Zr₂TiPd₄Sb₄ [I-42m] by GW (G₀W₀@r2SCAN) => QP weight at the VBM 0.76, quasiparticle residue at the bottom of the conduction band 0.76